Simulation summary

- CuAu$_7$ [Fm$\bar{3}$m, cubic]: r2SCAN reflectivity at 450 nm 45 %, reflectivity at 550 nm 53 %, reflectivity at 633 nm 82 %, reflectivity at 650 nm 86 %
- CaPd$_2$B [P6$_2$22, hexagonal]: r2SCAN resistivity–mean free path product along the worst axis 20.6 ×10⁻¹⁶ Ω m²
- Na3AlV2O8 [P-3m1]: r2SCAN average QTAIM charge of Na 0.90 e, average QTAIM charge of Al 2.61 e, average QTAIM charge of V 2.26 e, average QTAIM charge of O -1.23 e
- TlInBrCl [R3m, rhombohedral]: r2SCAN+rVV10 bromine electric field gradient (V$_{zz}$) 2.23 ×10²¹ V/m², bromine electric field gradient (EFG) asymmetry parameter 0.00, magnitude of e²qQ/h at the Br site 16.6 MHz, highest Br NQR frequency 8.32 MHz, chlorine electric field gradient (V$_{zz}$) 0.66 ×10²¹ V/m², chlorine electric field gradient (EFG) asymmetry parameter 0.00